First-principles data

VZrS₄ (#164) (+1% biaxial strain parallel to (0001)) was studied in r²SCAN, where its net moment equals 0.17 μB/atom.
MoW₂Si₆ (#21) (+2.4% biaxial strain parallel to (100)) was studied in PET-OMAD-S (machine-learned potential) (remark: without LO-TO splitting), where its top optical phonon equals 386 cm-1.
Ge₂SbPTe₅ (#156) was studied in rev-vdW-DF2, where its energy of formation equals -0.02 eV/atom.
corundum-type Ta₂Mg₄O₉ (+3% biaxial strain parallel to (112̄0)) was studied in r²SCAN, where its calculated smallest direct gap equals 4.767 eV.
Within r2SCAN+rVV10, Zn₇MgS₆Se₂ (#156) (+3% biaxial strain parallel to (0001)) is found to have a mean electron mass of 0.18 m_e.
Within SevenNet-0 (machine-learned potential), InSc₆AlN₈ (#12) (remark: without LO-TO splitting) is found to have a top optical phonon of 613 cm-1.
Within GGA-PBEsol, Ge₄SiC₃ (#156) is found to have an energy of formation of 1.10 eV/atom.
Within LDA, WO2F2 (Pmc21) (-2% biaxial strain in the (100) plane) is found to have a mean electron mass of 0.49 m_e.
Within GGA-PBEsol, Ba2In2O5 (Ima2) (-1.5% uniaxial strain along [100]) (remark: doubtful) is found to have a hole mass (harmonic mean over directions) of 0.721 m_e.
Within PET-OMAD-S+D3(BJ) (machine-learned potential), lithium thiogallate (#4) is found to have a transverse speed of sound in a polycrystal of 2.539 km/s and an elastic Debye temperature of 316.5 K.
CsCl-type ruthenium aluminide was studied in r²SCAN, where its density of states within about 0.2 eV of the Fermi level equals 0.757 states/eV per atom and its melting point equals 2615 K. In experiments on it, the melting point is 2050 °C.
Al₄Ga₄P₃As₅ (#6) was studied in GGA-PBEsol, where its hole mass (harmonic mean over directions) equals 0.231 m_e.
Within GGA-PBEsol, WO3 (Pm-3m) (+1.5% biaxial strain in the (110) plane) is found to have a density of 6.883 g/cm³, a mean distance to the nearest neighbour of 1.910 Å, a shortest distance from W to its first shell of neighbours of 1.904 Å, a longest distance from W to its first shell of neighbours of 1.929 Å and a strain normal to the (110) plane of -1.149 %. In the lab, unstrained WO3 (monoclinic, P21/c) shows a density of 7.2 g/cm³.
Within GGA-PBE, C₃Si (#186) is found to have a lowest optical phonon at the zone centre (negative if imaginary) of 205.6 cm⁻¹.
Ga₃InN₄ (#38) (-1% biaxial strain parallel to (010)) was studied in GLLB-SC, where its mean electron mass equals 0.13 m_e.
A sheet of PtSnS4 was studied in GGA-PBE, where its electron affinity equals 4.86 eV.